When O3PbTi (Pm-3m) is measured, the C11 is 234 GPa (cubic paraelectric, 783 K) and the C44 is 62 GPa (cubic paraelectric, 783 K). When O3PbTi (P4mm) is measured, the Young's modulus is 81 GPa (298 K). At the r2SCAN meta-GGA level, cubic O3PbTi shows a Hill shear modulus of 106.8 GPa, an E_Hill of 271.5 GPa, a stiffness matrix element C11 of 334.8 GPa, a stiffness matrix element C12 of 128.7 GPa and a stiffness matrix element C44 of 109.5 GPa.
At the PET-OMat-S (machine-learned potential) level, Sn4Ge2Se3Te3 in P3m1 shows a Hill shear modulus of 16.34 GPa, an E_Hill of 41.46 GPa, a stiffness matrix element C11 of 63.96 GPa, a stiffness matrix element C12 of 19.62 GPa, a stiffness matrix element C13 of 21.43 GPa and a stiffness matrix element C33 of 31.60 GPa.
At the PBE+D3(BJ) level, β-InSe shows a Hill shear modulus of 13.82 GPa, an E_Hill of 35.31 GPa and an energy per atom referenced to the P-6m2 structure of 1.59 meV/atom.
At the PET-OMat-S (machine-learned potential) level, NbO8TiV2 in Pm, #6 (remark: doubtful: it relaxed to a cell whose proportions differ from the given one's by over 8%) shows a Hill shear modulus of 25.67 GPa, an E_Hill of 70.82 GPa, a νH of 0.379, a longitudinal wave velocity of the polycrystalline aggregate of 6.791 km s⁻¹, a polycrystalline shear wave velocity of 2.994 km s⁻¹ and a Debye characteristic temperature from elastic data of 384.6 K.